Computed values

rVV10 gives Se replacing I (Se_I) (next to 1 Li and 2 Sc) in I4 Li1 Sc1 [C2/m] (1 in 24) a substitution energy of 1.63 eV. r2SCAN+rVV10 gives Br replacing S (Br_S) (site 2 of 3) in Pt1 S3 Sn1 Te1 [P3m1] (1 in 12) a substitution energy of 0.75 eV. DFT-HSE06 gives S replacing Se (S_Se) (site 1 of 4) in K1 Sb2 Se4 [P-1] (1 in 16) (remark: doubtful: it includes the strain energy of another functional's geometry) a substitution energy of 0.06 eV. SOGGA gives Co replacing Fe (Co_Fe) (10-fold site) in B2 Fe6 Si1 [Immm] (1 in 24) (remark: doubtful: it includes the strain energy of another functional's geometry) a substitution energy of -0.11 eV.